Computed values

With r²SCAN+rVV10, we obtain for the reaction Si-H* + Hf(NMe2)4 → Si-NMe2* + HfH(NMe2)3 (Hf(NMe2)4 = tetrakis(dimethylamido)hafnium) on (0001) face of beta-Si3N4 carrying 6.0 silicon-hydrogen bonds and 6.0 NH groups per square nanometre (surface cell area 1.50 nm²) a Bader charge of the reacting Si atom at the transition state of 3.12 e, a Bader charge of the reacting H atom at the transition state of -0.58 e, a Bader charge of the reacting Hf atom at the transition state of 2.38 e and a Bader charge of the reacting N atom at the transition state of -1.43 e. With r²SCAN+rVV10, we obtain for the reaction F* + MoOCl4 → Cl* + MoOFCl3 on amorphous SiO2 with 4.1 F per nm² (1.45 nm² cell) (remark: one patch of a glass that a learned potential made; the slab has a lower form) a Bader charge of the reacting Si atom at the transition state of 3.31 e, a Bader charge of the reacting F atom at the transition state of -0.72 e, a Bader charge of the reacting Mo atom at the transition state of 2.50 e and a Bader charge of the reacting Cl atom at the transition state of -0.71 e. With r²SCAN+rVV10, we obtain for the reaction Si-H* + Ru(PhEt)(Et-chd) → Si-Ru(Et-chd)(PhEt·H)* (Ru(PhEt)(Et-chd) = (1-ethyl-1,4-cyclohexadiene)(ethylbenzene)ruthenium) on 4H-SiC(0001), with one H on each top Si atom (0.98 nm² cell) (remark: on the hexagonally stacked one of this polytype's two terraces) a Bader charge of the reacting Si atom at the transition state of 2.17 e, a Bader charge of the reacting H atom at the transition state of -0.03 e, a Bader charge of the reacting Ru atom at the transition state of 0.23 e and a Bader charge of the reacting C atom at the transition state of -0.09 e. Calculations on the reaction C5H15N2Si* → CH3* + C4H12N2Si* at a full inhibitor layer of tris(dimethylamino)(methyl)silane (bound by SiMe(NMe2)3 → SiC5H15N2* + C2H6N*; 1.3 per nm²) on bare Mo(110) (1.54 nm² cell) with r²SCAN+rVV10 yield a Bader charge of the reacting Si atom at the transition state of 1.50 e and a Bader charge of the reacting C atom at the transition state of -0.57 e. With r²SCAN+rVV10, we obtain for the reaction C6H17N2Si* → CH2* + C5H15N2Si* at a full inhibitor layer of bis(dimethylamino)dimethylsilane (bound by SiMe2(NMe2)2 → SiC6H17N2* + ½ H2; 1.9 per nm²) on bare Ru(0001) (1.57 nm² cell) a Bader charge of the reacting Si atom at the transition state of 2.83 e and a Bader charge of the reacting C atom at the transition state of -1.02 e. Calculations on the reaction Mo(CO)6 → Mo(CO)5* + CO* on adsorbate-free (111) surface of CoSi2 whose outermost trilayer is Si-Co-Si (surface cell area 1.10 nm²) with r²SCAN+rVV10 (remark: other bonds change too) yield a Bader charge of the reacting Si atom at the transition state of 0.92 e, a Bader charge of the reacting Mo atom at the transition state of 1.38 e and a Bader charge of the reacting C atom at the transition state of -0.15 e.